According to PBEsol, an Au_Ag center (next to 6 Ag and 6 Co) in Co₅Ag₂Cu (space group #156) (12.5% Au) has a lattice parameter along the a axis of 2.592 Å, a lattice constant c of 16.87 Å, a mean dopant-site bond length (CN = 12) of 2.660 Å and a relative change in volume per atom of 0.248 %. At the r2SCAN level, an Al_Ge center in Sc₄Ge₂O (space group #139) (1 in 10) shows a lattice parameter along the a axis of 4.158 Å, a lattice constant c of 14.74 Å, a mean dopant-site bond length (CN = 9) of 2.959 Å and a relative change in volume per atom of 0.627 %. At the r2SCAN level, Ta₇V₆ (space group #166) shows a lattice parameter along the a axis of 5.054 Å, a lattice constant c of 28.20 Å, a theoretical density of 12.56 g cm⁻³, an average nearest-neighbor distance of 2.632 Å and a minimum interatomic distance of 2.482 Å. At the PBEsol level, a Sb_Mn center in Cs₂MnCl₄ (space group #12) (1 in 4) shows a lattice parameter along the a axis of 7.321 Å, a lattice constant b of 7.334 Å, a lattice constant c of 9.080 Å, a mean dopant-site bond length (CN = 6) of 2.735 Å and a relative change in volume per atom of 5.238 %. At the r2SCAN level, Ge5Si3C6 (space group Cm) shows a lattice parameter along the a axis of 5.568 Å, a lattice constant b of 3.215 Å and a lattice constant c of 19.91 Å. At the r2SCAN level, a Ga_Al center in Hf₃RhCu₂Al₃ (space group #157) (1 in 9) shows a lattice parameter along the a axis of 6.480 Å, a lattice constant c of 4.042 Å, a mean dopant-site bond length (CN = 12) of 2.840 Å and a relative change in volume per atom of -0.172 %. According to HSE06, a Te_I center in ThPbI₆ (space group #163) (1 in 24) has a lattice parameter along the a axis of 7.842 Å, a lattice constant c of 14.14 Å, a mean dopant-site bond length (CN = 2) of 3.134 Å and a relative change in volume per atom of 0.115 %. According to r2SCAN, Zr₄PtAg (space group #123) has a lattice parameter along the a axis of 3.333 Å and a lattice constant c of 11.18 Å. At the r2SCAN level, a Hg_In center in α′-Ag₃In (1 in 8) shows a lattice parameter along the a axis of 4.185 Å, a mean dopant-site bond length (CN = 12) of 2.965 Å and a relative change in volume per atom of 0.023 %. According to r2SCAN, Sc₃VRu₄ (space group #166) has a lattice parameter along the a axis of 4.436 Å and a lattice constant c of 21.74 Å. According to PBEsol, La₂NiS (space group #63) has a lattice parameter along the a axis of 3.979 Å, a lattice constant b of 23.20 Å, a lattice constant c of 4.117 Å, a theoretical density of 6.440 g cm⁻³, an average nearest-neighbor distance of 2.794 Å and a minimum interatomic distance of 2.552 Å. According to r2SCAN, ZrRuAl (space group #63) has a lattice parameter along the a axis of 4.102 Å, a lattice constant b of 9.332 Å, a lattice constant c of 5.372 Å, a theoretical density of 7.082 g cm⁻³, an average nearest-neighbor distance of 2.645 Å and a minimum interatomic distance of 2.593 Å. At the r2SCAN level, a Ni_W center (6-fold site) in W₂As₃ (space group #12) (1 in 12) shows a lattice parameter along the a axis of 13.21 Å, a lattice constant b of 3.354 Å, a lattice constant c of 9.535 Å, a mean dopant-site bond length (CN = 6) of 2.504 Å and a relative change in volume per atom of -0.731 %. At the r2SCAN level, a Zn_Cu center in chalcopyrite CuInTe₂ (1 in 8) shows a lattice parameter along the a axis of 6.277 Å, a lattice constant c of 12.52 Å, a mean dopant-site bond length (CN = 4) of 2.668 Å and a relative change in volume per atom of 1.671 %. At the r2SCAN level, Si₂CGe (space group #26) shows a lattice parameter along the a axis of 3.451 Å, a lattice constant b of 6.095 Å and a lattice constant c of 11.42 Å. At the r2SCAN level, VCr (space group #227) shows a lattice parameter along the a axis of 5.791 Å, a theoretical density of 7.042 g cm⁻³, an average nearest-neighbor distance of 2.508 Å and a minimum interatomic distance of 2.508 Å. According to r2SCAN, a Sc_Pa center in Pa (space group #139) (1 in 32) has a lattice parameter along the a axis of 3.922 Å, a lattice constant c of 3.173 Å, a mean dopant-site bond length (CN = 10) of 3.210 Å and a relative change in volume per atom of -0.181 %. According to HSE06, a P_O center (4-fold site) in post-perovskite MgGeO₃ (space group #63) (1 in 18) has a lattice parameter along the a axis of 2.816 Å, a lattice constant b of 9.771 Å, a lattice constant c of 7.299 Å, a mean dopant-site bond length (CN = 4) of 2.341 Å and a relative change in volume per atom of 10.20 %. According to r2SCAN, a Li_Mg center in Sr₄Mg₃ (space group #65) (1 in 12) has a lattice parameter along the a axis of 6.733 Å, a lattice constant b of 11.66 Å, a lattice constant c of 7.169 Å, a mean dopant-site bond length (CN = 12) of 3.778 Å and a relative change in volume per atom of 0.526 %. At the r2SCAN level, In substituting for Si in stannite Cu2ZnSiTe4 (space group I-42m) (1 in 4) shows a lattice parameter along the a axis of 5.996 Å, a lattice constant c of 12.04 Å, a mean dopant-site bond length (CN = 4) of 2.771 Å and a relative change in volume per atom of 1.706 %. At the r2SCAN level, a Pb_Ge center in Sn₄GeTe₅ (space group #79) (1 in 4) shows a lattice parameter along the a axis of 10.00 Å, a lattice constant c of 6.430 Å, a mean dopant-site bond length (CN = 5) of 3.193 Å and a relative change in volume per atom of 1.170 %. When Sb4Te3 (R-3m) is measured, a = 4.26, c = 41.55 Å (laitakarite type). At the r2SCAN level, Sb₄Te₃ (space group #166) shows a lattice parameter along the a axis of 4.320 Å and a lattice constant c of 43.34 Å. At the r2SCAN level, a S_N center in K₃N (space group #193) (1 in 6) shows a lattice parameter along the a axis of 7.765 Å, a lattice constant c of 7.544 Å, a mean dopant-site bond length (CN = 6) of 3.053 Å and a relative change in volume per atom of 5.375 %. At the r2SCAN level, CaYPd₅Si₂ (space group #123) shows a lattice parameter along the a axis of 4.165 Å and a lattice constant c of 8.864 Å. According to r2SCAN, Ba₂PtGa (space group #160) has a lattice parameter along the a axis of 4.517 Å, a lattice constant c of 26.55 Å, a theoretical density of 5.729 g cm⁻³, an average nearest-neighbor distance of 2.983 Å and a minimum interatomic distance of 2.608 Å. At the r2SCAN level, KLaTi₂O₆ (space group #44) shows a lattice parameter along the a axis of 5.523 Å, a lattice constant b of 7.785 Å and a lattice constant c of 5.536 Å. At the r2SCAN level, a W_Cr center (site 1 of 2) in Cr₃Mn₃O₈ (space group #12) (1 in 6) (remark: not the ground state) shows a lattice parameter along the a axis of 10.33 Å, a lattice constant b of 6.044 Å, a lattice constant c of 6.072 Å, a mean dopant-site bond length (CN = 6) of 2.061 Å and a relative change in volume per atom of 1.450 %. According to r2SCAN, La₂RuSi (space group #160) has a lattice parameter along the a axis of 4.216 Å, a lattice constant c of 23.34 Å, a theoretical density of 5.644 g cm⁻³, an average nearest-neighbor distance of 2.761 Å and a minimum interatomic distance of 2.434 Å. According to r2SCAN, YPdAl₅ (space group #123) has a lattice parameter along the a axis of 4.303 Å and a lattice constant c of 6.883 Å. According to r2SCAN, a Ti_Bi center in Bi₂S₃O₁₂ (space group #15) (1 in 4) has a lattice parameter along the a axis of 17.17 Å, a lattice constant b of 6.687 Å, a lattice constant c of 8.632 Å and a relative change in volume per atom of -0.748 %. As measured, SrFe4Cu3O12 (Im-3) has a = 7.349 Å (cubic AA'3B4O12-type perovskite). At the r2SCAN level, quadruple perovskite SrFe4Cu3O12 (space group Im-3) (remark: doubtful) shows a lattice parameter along the a axis of 7.279 Å. At the r2SCAN level, Cu3Sn (space group P63/mmc) shows a lattice parameter along the a axis of 5.522 Å and a lattice constant c of 4.255 Å.